DFT results

crystal	symmetry	system	theory	remark	result
MgRhF6	R-3	-	r2SCAN	-	highest lattice vibrational frequency 676 cm⁻¹; maximum ωLO(Γ) 676 cm⁻¹; ⟨ωph⟩ 310 cm⁻¹; equivalent Debye temperature for the first phonon frequency moment 595 K; widest phononic band gap 39 cm⁻¹; ZPE 57.7 meV/atom
InAl7N8	Cm	-	r2SCAN	-	direction-averaged coefficient of linear thermal expansion (CLTE) at room temperature 3.2 ×10⁻⁶ K⁻¹; mean coefficient of linear thermal expansion from 300 to 1000 K 5.0 ×10⁻⁶ K⁻¹; fully quasi-harmonic thermal expansion coefficient at room temperature 3.3 ×10⁻⁶ K⁻¹; mode-averaged Grüneisen parameter ⟨γ⟩ at room temperature 0.80; rate of pressure rise with temperature at constant volume at room temperature 1.9 MPa/K; zero-point lattice expansion ΔV/V 0.78 % of volume
K2Se2	P-62m	-	r2SCAN+rVV10 and r2SCAN	-	maximum longitudinal piezoelectric stress coefficient 0.03 C m⁻²; largest longitudinal piezoelectric modulus d 1.9 pC/N; max. piezo charge constant d (shear mode) 3.7 pC/N; magnitude of the piezoelectric charge constant under hydrostatic pressure 0.0 pC/N; effective g33 along the optimum direction 45.1 mV m/N; largest squared thickness coupling factor 0.1 %
perovskite GdMnO3	-	-	r2SCAN+U	-	root-mean-square displacement of Gd along one axis at 0 K 0.031 angstrom; root-mean-square displacement of Mn along one axis at 0 K 0.037 angstrom; root-mean-square displacement of O along one axis at 0 K 0.055 angstrom
HgZnSeS	R3m	-	r2SCAN+SOC	The undoped crystal's own electrons and holes change the coefficient by 10 μV/K or more up to 10¹⁸ per cm³ at 600 K and up to 10¹⁹ at 900 K, and the second set's often at heavier doping and lower temperature too. Those values hang on the gap, and on giving electrons and holes the same relaxation time. r2SCAN usually makes a gap too narrow. HSE06 gives these bands a gap of 1.18 eV	intrinsic conductivity per unit relaxation time (σ/τ) at T = 600 K 0.011 ×10¹⁸ per Ω m s; intrinsic conductivity per unit relaxation time (σ/τ) at T = 900 K 0.15 ×10¹⁸ per Ω m s
C4H4CuN3O3	Pnma	-	r2SCAN+rVV10 and r2SCAN	-	vibrational frequency with the highest IR intensity 1306 cm⁻¹; intensity of the strongest infrared line 1028 km/mol; sum of infrared (IR) band intensities 2966 km/mol; wavenumber of the highest-lying longitudinal polar phonon 3225 cm⁻¹
K2BaCr2O8	R-3m	-	r2SCAN	-	ε∞ 3.07; optical refractive index 1.75; birefringence 0.075; R (below Eg) 0.075; optical polarizability 19.7 Å³ per formula unit; wavenumber of the highest-lying longitudinal polar phonon 986 cm⁻¹
CaAl2O4	P21/m	valence-band holes	r2SCAN+SOC	-	Seebeck coefficient α for a doping density of 1e+18/cm³ at room temperature 595 μV/K; Seebeck coefficient α for a doping density of 1e+19/cm³ at room temperature 397 μV/K; Seebeck coefficient α for a doping density of 1e+20/cm³ at room temperature 200 μV/K; Seebeck coefficient α for a doping density of 1e+21/cm³ at room temperature 48 μV/K